DFT results

- WSi2(001) (I4/mmm) grown on Hf3Si2(100) (P4/mbm): r²SCAN+rVV10 work of separation per unit area 3.85 J m-2, shortest interfacial contact distance 2.37 Å, contact potential across the interface 1.23 eV